The S_{N}-S_{N} complex in aluminium nitride (charge -1, spin 1/2, about Cs symmetry, nucleus: Al with 4 N at 1.88 to 1.91 Å, 3.27 Å from the atom with the most spin) was studied in DD-PBE0 on HSE06 geometries (remark: the isotropic part lacks core polarization), where its isotropic component of the aluminum-27 hyperfine interaction equals 36.5 MHz and its axial part b of the aluminum-27 hyperfine interaction (A∥ = A_iso + 2b) equals 1.45 MHz.
Within r²SCAN on HSE06 geometries, the Cu_{i}-Mg_{Al} complex in alpha-aluminium oxide [No. 167] (charge +1, spin 1/2, about C1 symmetry, nucleus: Al with 6 O at 1.82 to 1.98 Å and 1 Cu at 2.26 Å, 2.26 Å from the atom with the most spin) (remark: the isotropic part lacks core polarization) is found to have an isotropic component of the aluminum-27 hyperfine interaction of -5.30 MHz and an axial part b of the aluminum-27 hyperfine interaction (A∥ = A_iso + 2b) of 0.83 MHz.